Simulation summary

compound, symmetry, system, method, remark, result
H2 adsorbed on a (211) rhodium surface already carrying 2.2 ethylcyclopentadienyl ligands per square nanometer, -, A = 1.78 nm², r2SCAN+rVV10//rev-vdW-DF2, the same calculation in rev-vdW-DF2 missed its lab check on clean surfaces; it may split as it lands; the search may have missed a lower arrangement of the layer; the slab's lower magnetic state isn't used; the clean surface's cell may differ in width; it binds differently on the clean surface, shift in adsorption energy vs. the clean surface (positive if weaker) 0.63 eV
"hydroxylated anatase TiO2(001), with 4.7 terminal OH per nm²", -, "reaction O-H* + Ti(C5Me5)(OMe)3 → O-Ti(OMe)3* + C5Me5H (first ligand exchange), 1.28 nm² cell", r2SCAN+rVV10, not checked against measurements, "pre-reaction adsorption energy, negative when bound -1.39 eV; net reaction energy including product desorption, from separated reactants to separated products -0.59 eV; reaction energy from separated reactants to separated products, best site found -1.36 eV; E(adsorbed products) − E(separated reactants), before desorption -0.63 eV; energy of desorption of the gaseous product 0.04 eV"
reaction MoOCl3 + (CH3)3CNH2 → MoO((CH3)3CNH)Cl2 + HCl in the gas phase, -, -, ωB97X-D3(BJ), -, entropy of reaction at 298 K and 1 bar -36.9 J/(mol K); zero-point energy difference (products minus reactants) -11.0 kJ/mol
monoclinic ZrO2, P21/c, "(Sr_Zr + Nb_Zr) complex, ground-state configuration in each charge state", DFT-r2SCAN, not checked against measurements, "relaxation volume for q = -1, E_F at the VBM 9.5 Å^3; relaxation volume ΔV_rel of the -1 charge state, Fermi energy at the conduction band edge 9.4 Å^3; sensitivity of the defect formation energy to biaxial tensile strain in the (001) plane, charge state -1, electron chemical potential at the VBM -177 meV/%; first derivative of the defect formation energy with respect to tensile strain, [100] uniaxial stress, q = -1, Fermi level pinned at the top of the valence band -83 meV/%"
amorphous Ta2O5 with a surface OH density of 4.7 nm⁻², -, "etch step *Ta + *OH + HF(g) → *Ta-F + H2O(g) (HF turning OH into H2O), site Ta initially bonded to O at 1.90, 1.90, 1.90, 2.04, 2.09 and 2.10 Å, 1.27 nm² cell", r2SCAN+rVV10, "not checked against measurements; a higher saddle may lie on the way; one patch of a glass that a learned potential made; the saddle covers only a later part of the step; the saddle covers only part of the step; the surface is metastable, as it has a lower form", reverse activation barrier with respect to the adsorbed final state 0.35 eV
a-In-Zn-O (cation ratio In:Zn = 5:1), -, "O atom (bonded to 2 In and 2 Zn; 2.61 Å from the defect) at an O vacancy (charge +2; the missing O was bonded to 2 In and 1 Zn; nearest metals Zn at 2.3 Å, In at 2.3 Å, In at 2.5 Å, Zn at 3.0 Å and Zn at 3.1 Å)", HSE06 on r2SCAN geometries, such values missed their lab check; a learned potential made the glass, ¹⁷O C_Q 1.53 MHz
single quintuple layer of In2S2Se in the α-In2Se3 type with S-In-Se-In-S atomic sheets from the bottom, -, "AbCaB stacking with sixfold metals and central anion centred, polar-form lattice", DFT-r2SCAN, not checked against measurements, ΔE relative to the polar phase 15.06 meV per 5-atom cell
anatase-type TiO2–ZrO2 superlattice with (001) stacking, -, "2/1 periodicity in cation planes, stress-free C2/c structure, ideal anatase frame with a ≤ b", DFT-PBEsol, not checked against measurements, unit cell parameter a 3.863 Å; cell length b 3.863 Å; c 9.894 Å; V/Z 36.91 Å^3; largest cell-angle deviation Δθ_max from 90° 0.2 deg
trigonal Ta2N, P-31m, "Ar diffusing interstitially, highest saddle point along the three-dimensional migration path, Ar adjacent to 4 Ta and 3 N", DFT-r2SCAN, -, lower vibrational energy ħω of Ar perpendicular to the migration path (host atoms fixed) 44 meV; higher Ar vibrational frequency ħω normal to the jump path in a rigid host lattice 59 meV
"hydroxylated α-cristobalite SiO2(101) (single silanols, 4.9 OH/nm²)", -, "Si atom (in H5N2Si; bonded to 2 H and N, and to O of the surface) of the adsorbed product of the step O-SiH3* + N2H4 → O-SiH2(NHNH2)* + H2 (earlier: SiH3(NiPr2) binds at O-H and loses NiPr2 as HNiPr2), adsorption density 0.61 nm⁻²", HSE06 ΔSCF on r2SCAN+rVV10 geometries, not checked against measurements; the product may have lower forms, Si 2p3/2 core-electron binding energy shift (ΔCEBE) relative to Si attached to 3 H and N in an isolated SiH3(NiPr2) molecule 1.02 eV
hydrogen-free diamond(100) (2×1) symmetric-dimer surface, -, "C atom (in C2H5O; bonded to 2 H, O and C) of reacted EtOH (split into C2H5O (on C) and H (on C)), adsorption density 0.99 nm⁻²", HSE06 ΔSCF on r2SCAN+rVV10 geometries, not checked against measurements; other products may be lower, "C 1s binding energy shift relative to gas-phase C2H5OH (C bonded to 2 H, O and C) -0.71 eV"
"O-doped AlAs (F-43m, 6.8×10²⁰ cm⁻³, 3.12% of As sites substituted)", -, "periodic array of neutral dopants, at the undoped r2SCAN lattice, a competing form, site symmetry -43m", DFT-r2SCAN, not checked against measurements, relative energy ΔE with respect to the lowest-energy configuration of site symmetry 3m 0.54 eV; interatomic distance from O averaged over its first nearest neighbors (1NN) 2.118 Å; displacement of the O atom from its ideal lattice site 0.00 Å; total magnetization per dopant atom 0.78 Bohr magnetons
amorphous phase of In-Ga-Zn-O with 2:1:3 cation stoichiometry, -, "O atom (bonded to 2 Ga and 2 Zn; to 1 In, 1 Ga and 1 Zn without the defect; 2.92 Å from the defect) at an O vacancy (charge +2; the missing O was bonded to 1 Ga and 2 Zn; nearest metals Zn at 2.0 Å, Ga at 2.4 Å, Zn at 2.7 Å, Zn at 2.8 Å and Ga at 3.3 Å)", DFT-r2SCAN, "such values missed their lab check; a learned potential made the glass; includes a lasting rearrangement of the glass; the sign means little, as η is near 1", ¹⁷O C_Q 2.53 MHz; electric field gradient asymmetry parameter 0.94
a-Ga-Zn-O (cation ratio Ga:Zn = 1:2), -, "Zn atom (bonded to 4 O; 2.90 Å from the defect) at an O vacancy (charge 0; the missing O was bonded to 2 Ga and 2 Zn; nearest metals Ga at 1.5 Å, Zn at 1.5 Å, Ga at 1.9 Å, Zn at 2.9 Å and Ga at 3.5 Å)", DFT-r2SCAN, not checked against measurements; a learned potential made the glass; with the core hole its sign may differ, initial-state Zn 1s core-level shift (CLS) from the mean Zn binding energy in the defect-free film 0.44 eV; initial-state Zn 1s core-level binding energy shift relative to the same atom in the defect-free structure 0.06 eV
tetragonal Ta2Si, I4/mcm, "isolated [110] wire in vacuum, 0.65 nm in diameter,, longitudinal transport at 300 K, one 18-atom Ta12Si6 unit per period", PBEsol on rescaled r2SCAN geometries, not checked against measurements, ballistic electrical conductance for a chemical potential shift of -0.2 eV 1.00 G₀; ballistic electrical conductance for a chemical potential shift of -0.1 eV 1.07 G₀; ballistic electrical conductance for a chemical potential shift of +0.1 eV 1.93 G₀; ballistic electrical conductance for a chemical potential shift of +0.2 eV 1.93 G₀
"SiO2 on InGaZnO4 (both amorphous, model 2)", -, "Ga vacancy with added H (charge -2; 1.1 Å into the amorphous InGaZnO4 from the interface; nearest its centre are O at 0.6 Å, H at 1.3 Å and In at 1.8 Å) in a stack", PBEsol on HSE06 geometries, atoms' shifts narrowly missed their lab check; one small model of the interface; includes a wider rearrangement of the stack; atoms move off their sites, initial-state shift in the 2p binding energy of one zinc atom caused by the defect centered 3.6 Å away -0.09 eV; initial-state shift in the 2p binding energy of one silicon atom caused by the defect centered 3.6 Å away -1.03 eV; initial-state shift in the 2p binding energy of one gallium atom caused by the defect centered 3.7 Å away -0.56 eV; initial-state shift in the 1s binding energy of one oxygen atom caused by the defect centered 3.9 Å away 0.08 eV; initial-state shift in the 1s binding energy of one oxygen atom caused by the defect centered 4.1 Å away -0.60 eV
"Zn-segregated Cu(111)/wz-AlN(000-1) coincidence interface, N-terminated", -, "most open Cu site, solute density 1/0.72 nm⁻², coincidence cell 13:9, twist 13.9°, ε(AlN) = -2.2%, -2.2%", DFT-r2SCAN, "not checked against measurements; an idealized interface, with no sites tried inside the AlN; the cell's two interfaces act on each other across the thin layer", "solute segregation energy, referenced to a substitutional site in bulk Cu (negative values favour segregation) -0.54 eV"
amorphous In-Ga-Zn oxide (In:Ga:Zn = 3:2:1), -, "O atom (bonded to 1 In and 2 Ga at 1.81 to 2.08 Å), defect-free, quenched sample 5", LAK on r2SCAN geometries, such values missed their lab check; a learned potential made the glass, ¹⁷O C_Q 5.06 MHz
free-standing (101) slab of tetragonal (P42/nmc) ZrO2 with 6 cation layers, -, "indexed with a 3.6 × 3.6 × 5.2 Å unit cell, 1×2 lateral cell, unpassivated faces, 2 La at Zr sites plus 1 vacant O site per 91 Å² cell, dopants in the innermost layers", PBEsol on r2SCAN+rVV10 geometries, not checked against measurements; the doped film is only metastable, "solution energy (hexagonal La2O3 consumed, monoclinic ZrO2 formed) 0.189 eV per La; absolute value of the change in the vacuum potential jump on dopant incorporation 0.10 eV"
Ga-doped polar orthorhombic ZrO2 (Pca2₁) with Ga on 6.25% of cation sites and charge-compensating vacancies on 1.56% of O sites, -, "biaxially strained (-3%) (001) film, single Zr30Ga2O63 SQS, coherent polarization reversal through the tetragonal structure", DFT-r2SCAN, the same calculation in r2SCAN+rVV10 missed its lab check; real films switch at far lower fields, intrinsic E_c from the steepest slope of the path (forward) 9.8 MV/cm; backward intrinsic coercive field (maximum-slope estimate from the switching path) 6.5 MV/cm
a-Ga-Zn-O (cation ratio Ga:Zn = 1:1), -, "O atom (bonded to 2 Ga and 2 Zn; 3.64 Å from the defect) at interstitial H (charge -1; as H on metal; nearest metals Zn at 1.6 Å, Zn at 1.8 Å, Ga at 2.9 Å, Zn at 3.2 Å and Zn at 3.3 Å)", LAK on r2SCAN geometries, "such values missed their lab check; a learned potential made the glass; usually not the lowest form at this charge; the sign means little, as η is near 1", ¹⁷O C_Q -2.37 MHz
dissociation of Al(CH3CH(CH2)CH3)3* into Al(CH3CH(CH2)CH3)2* and CH3CH(CH2)CH3* on Al-terminated RuAl(100), -, -, rev-vdW-DF2, this method puts whole depositions too far uphill, reaction energy with each species adsorbed separately 0.10 eV
(2×1)-reconstructed Si(100) surface with each dimer atom capped by a single F, -, "etch step (*Si)2(*SiF)SiF + F2(g) → (*Si)(*SiF)SiF2 + *SiF (F2 breaking the Si-Si back bond; doped with P; P in place of a subsurface Si, two bonds from the site), in-plane cell area of 1.18 nm²", r2SCAN+rVV10, "a state is metallic, and so sensitive to the k-mesh; for very heavy doping, and the dopant's effect is uncertain by about 0.1 eV", post-reaction outward dipole of the simulation cell minus that of the pre-reaction surface (any gas-phase product excluded) -0.06 e Å
a-Ga-Zn-O (cation ratio Ga:Zn = 5:1), -, "O atom (bonded to 2 Ga; 1.71 Å from the defect) at interstitial H (charge +1; as a hydroxyl; nearest metals Ga at 2.3 Å, Ga at 2.3 Å, Ga at 2.5 Å, Ga at 3.3 Å and Ga at 3.3 Å)", HSE06 on r2SCAN geometries, such values missed their lab check; a learned potential made the glass, ¹⁷O C_Q -4.75 MHz